{"compound": "Be-doped AlP (F-43m, 3.8×10²⁰ cm⁻³, 1.56% of Al sites substituted)", "system": "periodic array of neutral dopants, at the undoped r2SCAN lattice, no spin-orbit coupling", "method": "r²SCAN", "remark": "not checked against measurements", "root-mean-square matrix element for hole scattering by dopants, multiplied by the cell volume, at wavevector transfer 0.50 Å⁻¹ and 0.12 eV from the band edge [eV Å³]": 31}
{"compound": "GaAlAs2 (P-4m2) with Cd on 6.25% of the Ga sites (6.8×10²⁰ cm⁻³)", "system": "ordered alloy, periodic array of neutral dopants, at the undoped r2SCAN lattice, no spin-orbit coupling", "method": "r²SCAN", "remark": "not checked against measurements", "root-mean-square matrix element for hole scattering by dopants, multiplied by the cell volume, at wavevector transfer 0.55 Å⁻¹ and 0.21 eV from the band edge [eV Å³]": 18}
{"compound": "Si-substituted cubic BN (F-43m) ([Si] = 1.3×10²¹ cm⁻³, 1.56% of N sites)", "system": "periodic array of neutral dopants, at the undoped r2SCAN lattice, site symmetry 3m, no spin-orbit coupling", "method": "TASK on r²SCAN geometries", "remark": "not checked against measurements; another form is close in energy, and other methods may prefer it", "root-mean-square matrix element for hole scattering by dopants, multiplied by the cell volume, at wavevector transfer 0.75 Å⁻¹ and 0.30 eV from the band edge [eV Å³]": 16}
{"compound": "P-4m2 InAlP2 with 6.8×10²⁰ Zn atoms/cm³ occupying 6.25% of the In positions", "system": "ordered alloy, periodic array of neutral dopants, at the undoped r2SCAN lattice, no spin-orbit coupling", "method": "LAK on r²SCAN geometries", "remark": "not checked against measurements", "root-mean-square matrix element for hole scattering by dopants, multiplied by the cell volume, at wavevector transfer 0.55 Å⁻¹ and 0.19 eV from the band edge [eV Å³]": 45}
{"compound": "diamond:B (Fd-3m host, 3.12% B occupancy of the C sites, 5.5×10²¹ dopants per cm³)", "system": "periodic array of neutral dopants, at the undoped r2SCAN lattice, no spin-orbit coupling", "method": "HSE06 on r²SCAN geometries", "remark": "not checked against measurements", "root-mean-square matrix element for hole scattering by dopants, multiplied by the cell volume, at wavevector transfer 1.25 Å⁻¹ and 0.82 eV from the band edge [eV Å³]": 63}
{"compound": "Be-doped BAs (F-43m, 5.7×10²⁰ cm⁻³, 1.56% of B sites substituted)", "system": "periodic array of neutral dopants, at the undoped r2SCAN lattice, no spin-orbit coupling", "method": "TASK on r²SCAN geometries", "remark": "not checked against measurements", "root-mean-square matrix element for hole scattering by dopants, multiplied by the cell volume, at wavevector transfer 0.57 Å⁻¹ and 0.35 eV from the band edge [eV Å³]": 31}
{"compound": "C-substituted cubic BN (F-43m) ([C] = 5.3×10²¹ cm⁻³, 6.25% of N sites)", "system": "periodic array of neutral dopants, at the undoped r2SCAN lattice, no spin-orbit coupling", "method": "HSE06 on r²SCAN geometries", "remark": "not checked against measurements", "root-mean-square matrix element for hole scattering by dopants, multiplied by the cell volume, at wavevector transfer 1.23 Å⁻¹ and 0.47 eV from the band edge [eV Å³]": 91}
{"compound": "2H-MoS2:Ta (P63/mmc, [Ta] = 5.8×10²⁰ cm⁻³, 3.12% of Mo sites)", "system": "bulk layered crystal, periodic array of neutral dopants, at the undoped r2SCAN+rVV10 lattice, no spin-orbit coupling", "method": "TASK on r²SCAN+rVV10 geometries", "remark": "not checked against measurements", "root-mean-square matrix element for hole scattering by dopants, multiplied by the cell volume, at wavevector transfer 0.57 Å⁻¹ and 0.48 eV from the band edge [eV Å³]": 96}
{"compound": "AlSb (F-43m) with Zn on 6.25% of the Al sites (1.1×10²¹ cm⁻³)", "system": "periodic array of neutral dopants, at the undoped r2SCAN+rVV10 lattice, no spin-orbit coupling", "method": "HSE06 on r²SCAN geometries", "remark": "not checked against measurements", "root-mean-square matrix element for hole scattering by dopants, multiplied by the cell volume, at wavevector transfer 0.72 Å⁻¹ and 0.22 eV from the band edge [eV Å³]": 83}
{"compound": "P-4m2 Si3Ge with 1.9×10²⁰ Ga atoms/cm³ occupying 0.521% of the Si positions", "system": "ordered alloy, periodic array of neutral dopants, site beside 2 Si and 2 Ge, at the undoped r2SCAN lattice, site symmetry mm2, no spin-orbit coupling", "method": "TASK on r²SCAN geometries", "remark": "not checked against measurements; another form is close in energy, and other methods may prefer it", "root-mean-square matrix element for hole scattering by dopants, multiplied by the cell volume, at wavevector transfer 0.40 Å⁻¹ and 0.08 eV from the band edge [eV Å³]": 250}
{"compound": "Ge (Fd-3m) substitutionally doped with 1.4×10²¹ cm⁻³ Cd (3.12 at.%)", "system": "periodic array of neutral dopants, at the undoped r2SCAN lattice, no spin-orbit coupling, conduction band edge taken at L", "method": "LAK on r²SCAN geometries", "remark": "not checked against measurements", "root-mean-square matrix element for hole scattering by dopants, multiplied by the cell volume, at wavevector transfer 0.78 Å⁻¹ and 0.40 eV from the band edge [eV Å³]": 220}
{"compound": "GaAlAs2 (P-4m2) with Cd on 6.25% of the Al sites (6.8×10²⁰ cm⁻³)", "system": "ordered alloy, periodic array of neutral dopants, at the undoped r2SCAN lattice, no spin-orbit coupling", "method": "r²SCAN", "remark": "not checked against measurements", "root-mean-square matrix element for hole scattering by dopants, multiplied by the cell volume, at wavevector transfer 0.55 Å⁻¹ and 0.21 eV from the band edge [eV Å³]": 4}
{"compound": "BAs (F-43m) with Si on 1.56% of the As sites (5.7×10²⁰ cm⁻³)", "system": "periodic array of neutral dopants, at the undoped r2SCAN lattice, no spin-orbit coupling", "method": "LAK on r²SCAN geometries", "remark": "not checked against measurements", "root-mean-square matrix element for hole scattering by dopants, multiplied by the cell volume, at wavevector transfer 0.57 Å⁻¹ and 0.35 eV from the band edge [eV Å³]": 27}